First-principles data

r²SCAN gives hexagonal YAlCO in P6_3mc an average electron effective mass of 0.49 m_e.

r²SCAN predicts that Sn4Ge4SeSTe6 in Pm (remark: doubtful) has an average electron effective mass of 0.29 m_e.